First-principles data

Compound & Case & Functional & Remark & Result \\
\hline
H at the Σ5 (310)[001] symmetric tilt grain boundary in bcc Mo & interstitial, 6.37 solute atoms per nm² & r2SCAN + Landauer transport & this method missed its lab check on pure metals' clean boundaries & increase in resistance-area product over the clean boundary 0.149 fΩ m²; Sharvin-corrected specific resistance 0.815 fΩ m²; mean electron reflection probability 50.0 %; Landauer–Büttiker conductance per unit area 0.6136 ×10¹⁵ S/m² \\
Si at the (11-22)[1-100] symmetric tilt grain boundary in hcp Ru & substituting for Ru, 4.23 solute atoms per nm² & r2SCAN + Landauer transport & this method missed its lab check on pure metals' clean boundaries; may not be converged & increase in resistance-area product over the clean boundary 0.34 fΩ m²; Sharvin-corrected specific resistance 0.732 fΩ m²; mean electron reflection probability 55.1 %; Landauer–Büttiker conductance per unit area 0.7534 ×10¹⁵ S/m² \\
interstitial N at the Σ7 (321)[-111] symmetric tilt grain boundary in CsCl-type RuAl & 3.0 solutes per nm² of boundary & r2SCAN + Landauer transport & this method missed its lab check on pure metals' clean boundaries; may not be converged & increase in resistance-area product over the clean boundary 0.16 fΩ m²; Sharvin-corrected specific resistance 1.28 fΩ m²; mean electron reflection probability 63.6 %; Landauer–Büttiker conductance per unit area 0.4979 ×10¹⁵ S/m² \\
interstitial B solute at the (011) twin interface in NiSi with the MnP structure & 3.01 solutes per nm² of boundary & PBEsol + Landauer transport & the same calculation in r2SCAN missed its lab check on pure metals' clean boundaries; may not be converged & increase in resistance-area product over the clean boundary 0.56 fΩ m²; Sharvin-corrected specific resistance 2.34 fΩ m²; mean electron reflection probability 57.2 %; Landauer–Büttiker conductance per unit area 0.2441 ×10¹⁵ S/m² \\
F at the Σ5 CSL twist boundary on the (001) plane of fcc Rh & replacing Rh, 2.77 solute atoms per nm² & r2SCAN + Landauer transport & this method missed its lab check on pure metals' clean boundaries; the solute changed the boundary's structure; may not be converged & increase in resistance-area product over the clean boundary 0.103 fΩ m²; Sharvin-corrected specific resistance 0.502 fΩ m²; mean electron reflection probability 54.4 %; Landauer–Büttiker conductance per unit area 1.085 ×10¹⁵ S/m² \\
Mn-doped Σ9 (221)[1$\bar{1}$0] symmetric tilt grain boundary in fcc Cu & replacing Cu, 1.3 solute atoms per nm² & LDA + Landauer transport & the same calculation in r2SCAN missed its lab check on pure metals' clean boundaries; the functionals differ widely on the added resistance; what a magnetic solute adds depends strongly on the functional; may not be converged & increase in resistance-area product over the clean boundary 0.040 fΩ m²; Sharvin-corrected specific resistance 0.283 fΩ m²; mean electron reflection probability 24.4 %; Landauer–Büttiker conductance per unit area 0.8626 ×10¹⁵ S/m² \\
Si-site B in the (112)[1$\bar{1}$0] symmetric tilt GB of MoSi$_{2}$ (C11b) & 1.22 solutes per nm² of boundary & r2SCAN + Landauer transport & this method missed its lab check on pure metals' clean boundaries; may not be converged; sensitive to the cell, as the crystal has few channels & increase in resistance-area product over the clean boundary 5 fΩ m²; Sharvin-corrected specific resistance 19.8 fΩ m²; mean electron reflection probability 72.0 %; Landauer–Büttiker conductance per unit area 0.03631 ×10¹⁵ S/m² \\
interstitial C atom at the asymmetrical (3 $\bar{4}$ 0)/(2 $\bar{1}$1 10) boundary of a Σ75 (52.2°) bicrystal of CsCl-type NiAl & MLIP stability rank 2/108 (rank 1 most stable), solute coverage 0.81 atoms/nm² & PBEsol + Landauer transport & the same calculation in r2SCAN missed its lab check on pure metals' clean boundaries; may depend on the cell's size; may not be converged & increase in resistance-area product over the clean boundary 0.072 fΩ m²; Sharvin-corrected specific resistance 0.761 fΩ m²; ⟨R⟩ for electrons impinging from the (3 $\bar{4}$ 0) grain 43.8 %; ⟨R⟩ for electrons impinging from the (2 $\bar{1}$1 10) grain 44.2 %; Landauer–Büttiker conductance per unit area 0.5786 ×10¹⁵ S/m² \\
Sn_Al substitution at the (101)[010] STGB in θ-CuAl$_{2}$ & 1.08 solutes per nm² of boundary & LAK + Landauer transport & the same calculation in r2SCAN missed its lab check on pure metals' clean boundaries; a lower structure of the clean boundary exists; may not be converged & increase in resistance-area product over the clean boundary 0.030 fΩ m²; Sharvin-corrected specific resistance 0.707 fΩ m²; mean electron reflection probability 40.3 %; Landauer–Büttiker conductance per unit area 0.5707 ×10¹⁵ S/m² \\
H at the asymmetric 35.4° grain boundary (1 -4 1)/(-11 -4 5) (Σ27) in L12 Al3Sc & lowest arrangement found, 1.88 solute atoms per nm² & LAK + Landauer transport & the same calculation in r2SCAN missed its lab check on pure metals' clean boundaries & increase in resistance-area product over the clean boundary -0.014 fΩ m²; Sharvin-corrected specific resistance 1.77 fΩ m²; ⟨R⟩ for electrons impinging from the (1 $\bar{4}$ 1) grain 50.8 %; ⟨R⟩ for electrons impinging from the ($\bar{1}$1 $\bar{4}$ 5) grain 49.6 %; Landauer–Büttiker conductance per unit area 0.2836 ×10¹⁵ S/m² \\
B at the Σ5 [001] symmetric tilt grain boundary with (210) boundary plane in fcc Ir & interstitial solute, areal density 6.05 nm⁻² & r2SCAN + Landauer transport & this method missed its lab check on pure metals' clean boundaries; the solute changed the boundary's structure; may not be converged & increase in resistance-area product over the clean boundary 0.495 fΩ m²; Sharvin-corrected specific resistance 0.951 fΩ m²; mean electron reflection probability 66.1 %; Landauer–Büttiker conductance per unit area 0.6952 ×10¹⁵ S/m² \\
Al-for-Si substitution at the (011) twin boundary of C54-TiSi$_{2}$ & solute loading 3.53 atoms nm⁻², a the shortest axis, c the longest & LAK + Landauer transport & the same calculation in r2SCAN missed its lab check on pure metals' clean boundaries; the solute hardly binds there; the solute's site lies off the boundary plane; may not be converged & increase in resistance-area product over the clean boundary 0.125 fΩ m²; Sharvin-corrected specific resistance 0.939 fΩ m²; mean electron reflection probability 36.6 %; Landauer–Büttiker conductance per unit area 0.3899 ×10¹⁵ S/m² \\
Cl substituting for Si at the Σ3 (112)[1-10] symmetric tilt grain boundary in fluorite CoSi2 & 0.96 solutes per nm² of boundary & r2SCAN + Landauer transport & this method missed its lab check on pure metals' clean boundaries; may not be converged & increase in resistance-area product over the clean boundary -0.39 fΩ m²; Sharvin-corrected specific resistance 1.32 fΩ m²; mean electron reflection probability 51.6 %; Landauer–Büttiker conductance per unit area 0.3925 ×10¹⁵ S/m² \\